Task: estimate the BEEF-vdW result for Zn<sub>2</sub>Zr<sub>3</sub>Sc<sub>2</sub> (R3m) (remark: doubtful: it includes the strain energy of another functional's geometry).
Answer: formation energy per atom -0.15 eV atom⁻¹